DFT results

| crystal | space group | system | functional | remark | transverse orbital magnetoresistance Δρ/ρ (averaged over three axes, with field times mean free path at 100 T nm) [%] | transverse orbital magnetoresistance Δρ/ρ (averaged over three axes, with field times mean free path at 1000 T nm) [%] | longitudinal orbital magnetoresistance Δρ/ρ (averaged over three axes, with field times mean free path at 100 T nm) [%] | longitudinal orbital magnetoresistance Δρ/ρ (averaged over three axes, with field times mean free path at 1000 T nm) [%] |
|---|---|---|---|---|---|---|---|---|
| Na<sub>5</sub>Sn<sub>2</sub> | R-3m | crystal structure from r2SCAN | LAK + Boltzmann transport with a constant mean free path | not checked against measurements | 0.48 | 24 | 0.28 | 15 |
| La<sub>2</sub>C<sub>2</sub>Cl | C2/c | relaxed using the r2SCAN functional, b the shortest axis and a the longest | HSE06 + Boltzmann transport with a constant mean free path | not checked against measurements | 1.0 | 38 | 1.4 | 39 |
| ZrCu<sub>2</sub>Zn | Fm-3m | crystal structure from r2SCAN | r2SCAN + SOC + Boltzmann transport with a constant mean free path | not checked against measurements | 0.94 | 46 | 0.24 | 5.2 |
| Hf2NiP | P21/m | r2SCAN structure, axes b < a < c | HSE06 + Boltzmann transport with a constant mean free path | not checked against measurements | 2.0 | 48 | 0.93 | 24 |
| Pt<sub>5</sub>GaP | P4/mmm | crystal structure from r2SCAN | PBEsol + Boltzmann transport with a constant mean free path | not checked against measurements; the lattice has imaginary phonons at 295 K in one or more functionals | 1.4 | 45 | 0.41 | 9.0 |
| YNiGe | Pnma | r2SCAN-relaxed structure, b < a < c | r2SCAN + SOC + Boltzmann transport with a constant mean free path | not checked against measurements | 3.1 | 64 | 1.2 | 19 |
| D024 HfPt<sub>3</sub> | P6<sub>3</sub>/mmc | crystal structure from r2SCAN | LAK + Boltzmann transport with a constant mean free path | not checked against measurements | 1.5 | 69 | 0.26 | 5.3 |
| Zr<sub>5</sub>Sn<sub>4</sub> | P6<sub>3</sub>/mcm | crystal structure from r2SCAN | HSE06 + Boltzmann transport with a constant mean free path | not checked against measurements | 5.0 | 91 | 2.0 | 25 |
| LaRh6Ge4 | P-6m2 | r2SCAN structure | LAK + Boltzmann transport with a constant mean free path | not checked against measurements | 1.1 | 33 | 0.33 | 8.8 |
| LaPd<sub>2</sub>Si<sub>2</sub> | I4/mmm | crystal structure from r2SCAN | LAK + Boltzmann transport with a constant mean free path | not checked against measurements | 0.75 | 19 | 0.24 | 9.8 |
| LaTiGe<sub>3</sub> | P6<sub>3</sub>/mmc | crystal structure from r2SCAN | r2SCAN + SOC + Boltzmann transport with a constant mean free path | not checked against measurements | 3.1 | 57 | 1.4 | 20 |
| V3Ga2N | P4132 | r2SCAN structure | HSE06 + Boltzmann transport with a constant mean free path | not checked against measurements; a lower, magnetic state may exist | 6.0 | 130 | 2.1 | 26 |
| HfNi<sub>2</sub>Si<sub>2</sub> | I4/mmm | crystal structure from r2SCAN | LAK + Boltzmann transport with a constant mean free path | not checked against measurements | 0.78 | 25 | 0.38 | 16 |
| NiAs-type RhBi | - | crystal structure from r2SCAN | PBEsol + Boltzmann transport with a constant mean free path | not checked against measurements; the lattice has imaginary phonons at 295 K in one or more functionals | 1.1 | 27 | 0.90 | 14 |
| C14 Laves phase ZrRe<sub>2</sub> | - | crystal structure from r2SCAN | LAK + Boltzmann transport with a constant mean free path | not checked against measurements | 0.94 | 33 | 0.31 | 6.7 |
| Ti<sub>3</sub>Rh<sub>2</sub>In<sub>3</sub> | P-62m | crystal structure from r2SCAN | HSE06 + Boltzmann transport with a constant mean free path | not checked against measurements | 2.4 | 71 | 0.81 | 14 |
| LaPt<sub>2</sub>Ge<sub>2</sub> | P2<sub>1</sub>/c | relaxed using the r2SCAN functional, b the shortest axis and a the longest | LAK + Boltzmann transport with a constant mean free path | not checked against measurements | 4.2 | 93 | 2.2 | 32 |
| full-Heusler Ni<sub>2</sub>HfSn | Fm-3m | crystal structure from r2SCAN | PBEsol + Boltzmann transport with a constant mean free path | not checked against measurements | 0.62 | 38 | 0.16 | 3.1 |
| α-LuAlB<sub>4</sub> | - | DFT-r2SCAN optimised structure, c<sub>0</sub> < a<sub>0</sub> < b<sub>0</sub> | r2SCAN + SOC + Boltzmann transport with a constant mean free path | not checked against measurements | 5.4 | 79 | 2.0 | 18 |
| YAuSn | P6<sub>3</sub>mc | crystal structure from r2SCAN | r2SCAN + Boltzmann transport with a constant mean free path | not checked against measurements | 1.7 | 100 | 0.29 | 8.3 |
| SrPdAs | P6<sub>3</sub>/mmc | crystal structure from r2SCAN | PBEsol + Boltzmann transport with a constant mean free path | not checked against measurements | 0.37 | 19 | 0.12 | 2.8 |
| Hf5Sn4 | P63/mcm | r2SCAN structure | r2SCAN + SOC + Boltzmann transport with a constant mean free path | not checked against measurements | 4.6 | 91 | 1.6 | 22 |
| SrGe<sub>2</sub> | P-3m1 | crystal structure from r2SCAN | r2SCAN + Boltzmann transport with a constant mean free path | not checked against measurements | 3.3 | 160 | 1.5 | 39 |
| Hf2Al3 | Fdd2 | r2SCAN structure, axes c < a < b | LAK + Boltzmann transport with a constant mean free path | not checked against measurements | 1.6 | 44 | 0.59 | 16 |
| YPd<sub>5</sub>Al<sub>2</sub> | I4/mmm | crystal structure from r2SCAN | r2SCAN + SOC + Boltzmann transport with a constant mean free path | not checked against measurements | 0.83 | 30 | 0.30 | 10 |
| HfSb | Cmcm | r²SCAN geometry, a < b < c setting | HSE06 + Boltzmann transport with a constant mean free path | not checked against measurements | 1.0 | 32 | 0.32 | 8.1 |
| BaTiSe3 | P63/mmc | r2SCAN structure | r2SCAN + Boltzmann transport with a constant mean free path | not checked against measurements; without dispersion, so weakly bound layers or chains may lie too far apart | 5.6 | 120 | 2.6 | 33 |
| Nb<sub>2</sub>CS MAX phase | - | crystal structure from r2SCAN | r2SCAN + SOC + Boltzmann transport with a constant mean free path | not checked against measurements | 2.3 | 66 | 0.53 | 10 |
| BaNiO3-type BaTiS<sub>3</sub> | - | crystal structure from r2SCAN | PBEsol + Boltzmann transport with a constant mean free path | not checked against measurements; its Fermi surface is small, so slight doping could change this greatly; it has a gap, or nearly one, in some functional, so may be no metal | 6.1 | 130 | 2.7 | 33 |
| MAX-phase Ti<sub>2</sub>GaN | - | crystal structure from r2SCAN | r2SCAN + Boltzmann transport with a constant mean free path | not checked against measurements | 1.5 | 38 | 0.51 | 10 |
| LaSn | Cmcm | r2SCAN structure, axes c < a < b | r2SCAN + Boltzmann transport with a constant mean free path | not checked against measurements | 1.1 | 39 | 0.54 | 23 |
| NaPt3O4 | Pm-3n | r2SCAN structure | LAK + Boltzmann transport with a constant mean free path | not checked against measurements | 1.4 | 32 | 0.15 | 1.6 |